[SOGGA11] ordered ZnS₀.₆Te₀.₄ (C2): reciprocal of the direction-averaged inverse hole effective mass = 0.354 mₑ
[r2SCAN] Rb₂Cu₂HfS₄ (C222) (remark: doubtful): reciprocal of the direction-averaged inverse hole effective mass = 2.100 mₑ
[mTASK] GaAl₂As₂Sb (Cm): reciprocal of the direction-averaged inverse hole effective mass = 0.239 mₑ
[LDA] ordered Cs₀.₅Rb₀.₅HI₂ (I422): reciprocal of the direction-averaged inverse hole effective mass = 0.700 mₑ, VRH shear modulus G = 5.18 GPa, polycrystalline Young's modulus (Hill) = 13.76 GPa, elastic stiffness coefficient c11 = 23.18 GPa, elastic stiffness coefficient c12 = 13.47 GPa
[r2SCAN] Sn2Pb2SSe3 (R3m) (remark: doubtful: the gap is so narrow that the bands may be inverted): reciprocal of the direction-averaged inverse hole effective mass = 0.144 mₑ
[HSE06] ordered YCuTe₁.₅S₀.₅ (Cm): reciprocal of the direction-averaged inverse hole effective mass = 0.268 mₑ, energy of mixing ΔE_mix (reference states: YCuS₂ and YCuTe₂, both in space group P3m1) = 50.97 meV atom⁻¹
[PBEsol] NaBaBi (P4/nmm) (remark: doubtful: the gap is so narrow that the bands may be inverted): reciprocal of the direction-averaged inverse hole effective mass = 0.203 mₑ
[r2SCAN] MgHg2Be2ZnS6 (Cm): reciprocal of the direction-averaged inverse hole effective mass = 0.606 mₑ, maximum zone-centre phonon frequency ω_max of the modelled cell = 567.7 cm-1, energy of mixing ΔE_mix (reference states: MgHg₂Zn₃S₆ and MgHg₂Be₃S₆, both in space group Cm) = 3.000 meV atom⁻¹
[r²SCAN+D3(BJ)-ATM] ordered Zn₀.₈Hg₀.₂Te (R3m): reciprocal of the direction-averaged inverse hole effective mass = 0.237 mₑ
[r2SCAN] ordered NaAuBaTe₁.₅Se₀.₅ (P1) (remark: doubtful): reciprocal of the direction-averaged inverse hole effective mass = 0.649 mₑ
[PBEsol] ordered Sr₃Al₂As₀.₅P₃.₅ (P1): reciprocal of the direction-averaged inverse hole effective mass = 0.358 mₑ, VRH shear modulus G = 31.56 GPa, polycrystalline Young's modulus (Hill) = 79.34 GPa, maximum zone-centre phonon frequency ω_max of the modelled cell = 406.9 cm-1, energy of mixing ΔE_mix (reference states: Sr₃Al₂P₄ and Sr₃Al₂As₄, both in space group C2/c) = -3.061 meV atom⁻¹, Poisson's ratio from the Hill-averaged bulk and shear moduli = 0.257
[mBEEF] CaMgAsI (R3̄m): reciprocal of the direction-averaged inverse hole effective mass = 0.575 mₑ
[r2SCAN] Cu₂CdTiS₂Se₂ (Fmm2) (remark: doubtful): reciprocal of the direction-averaged inverse hole effective mass = 0.974 mₑ
[LDA] ordered Cd₀.₅Zn₀.₅SnO₃ (R3): reciprocal of the direction-averaged inverse hole effective mass = 2.658 mₑ
[vdW-DF-cx] KAlSiO₄ (I4̄): reciprocal of the direction-averaged inverse hole effective mass = 2.696 mₑ
[LDA] ScBSe₃ (R3̄c): reciprocal of the direction-averaged inverse hole effective mass = 0.369 mₑ